Compound; Space group; System; Functional; Remark; Result
first transition state in the aqueous cleavage of the B-N bond of B(NH2)2-NHB(NH2)2 (a cluster model of boron nitride) by F⁻; -; "3 further explicit waters, etchant at 1 mol/L, associative path; at this point: B-F forms"; B3LYP-D4/C-PCM; -; "B–N distance to the leaving group 1.465 angstrom; modulus of the imaginary frequency ωi 228 cm-1; bond-forming B–F distance 1.985 angstrom; angle between the forming bond and the leaving-group bond 101 °"
fluorinated monoclinic HfO2(001), with 7.6 bridging F per nm²; -; "O atom (bonded to H and C, and to Hf of the surface; donating an H bond to O) of intact adsorbed iPrOH, coverage 0.95 per nm²"; r²SCAN ΔSCF on r²SCAN+rVV10 geometries; "not checked against measurements; one of several forms of this termination; the surface is metastable, as it has a lower form"; "oxygen 1s core-level binding-energy shift relative to O bonded to H and C in gaseous iPrOH 0.37 eV; initial-state part of the O 1s shift (relative to O bonded to H and C in gaseous iPrOH) 2.21 eV; final-state (screening) part of the O 1s shift (relative to O bonded to H and C in gaseous iPrOH) -1.84 eV"
β-gallium oxide; #12; C at the O position, threefold (two tetrahedral Ga neighbors) O site, charge -1, 1 unpaired electron, no free-carrier scattering, 1e20 defects/cm³, 300 K, relaxation-time approximation; r²SCAN + T-matrix and Boltzmann transport; "this method missed its lab check on dopants that give free carriers; the defect's scattering is probably a little low; leaves out scattering by the defect's spin or reorientation"; "frequency up to which the spectral thermal conductivity integrates to 50% of κ_lat 2.2 THz; MFP at the 50% point of the phonon thermal conductivity accumulation function 84 nm"
wurtzite AlN; P63mc; Mn on Al's site, charge +2, spin 1, about C3v symmetry, nucleus: Mn with 4 N at 1.80 to 1.81 Å, part of the defect and with the most spin; PBEsol on HSE06 geometries; "transition-metal guests' couplings missed their lab check; the orbital term is left out, and may be large"; "A_iso(⁵⁵Mn) -87.2 MHz; ⁵⁵Mn dipolar HFC constant (A∥ − A_iso)/2 9.41 MHz"
zinc-blende InP; F-43m; C on P's site next to Si on In's site, charge 0, C3v symmetry, local vibrational mode: the 2nd highest of 6 found about its light atoms, 2-fold degenerate; HSE06 at r²SCAN's lattice; further local modes may be missing; harmonic frequency calculated in the 64-atom host supercell with one k-point 494 cm-1
bare (0001) face of beta-phase Si3N4; -; etch step CF4(g) → CF2 (on 1 N) + 2 F (each on 1 Si), with the surface's Si-N formed (CF4 breaking its C-F bond), surface area of 1.50 nm² per cell; r²SCAN+rVV10; "not checked against measurements; the surface is metastable, as it has a lower form"; "adsorption energy of the reactant in the initial state, negative when bound -0.42 eV; reaction energy referenced to the separated reactants -5.00 eV"
cubic diamond (carbon); -; C interstitial next to a C interstitial, charge 0, C1 symmetry, atom: the defect's C with the shorter distance to its nearest C, with 3 C as neighbours; r2SCAN; the defect has a further local mode, which wasn't calculated; "ωE (stiffest axis, all other atoms clamped) 1577 cm-1; ν̃_E (intermediate-stiffness axis, all other atoms fixed) 1462 cm-1; Einstein-oscillator wavenumber ν̃_E for one atom vibrating along its axis of smallest force constant in an otherwise rigid lattice 708 cm-1"
OH-terminated amorphous SiO2 (4.1 OH nm⁻²); -; reaction O-H* + SiH3Cl → O-SiH3* + HCl (first ligand exchange), in-plane supercell area of 1.45 nm²; transition-state theory on HSE06-D3(BJ)//r²SCAN+rVV10 with a CCSD(T) cluster correction; "r2SCAN+rVV10 missed its lab check on barriers; one patch of a glass that a learned potential made"; "log10(r/s⁻¹) per free site from the gas at 1 Torr and 100 °C -7.6; log10(r/s⁻¹) per free site from the gas at 1 Torr and 200 °C -5.8; log10(r/s⁻¹) per free site from the gas at 1 Torr and 300 °C -4.6; log10(r/s⁻¹) per free site from the gas at 1 Torr and 400 °C -3.7; log10(k/s⁻¹) from the adsorbed state at 100 °C -4.9; log10(k/s⁻¹) from the adsorbed state at 200 °C -1.5"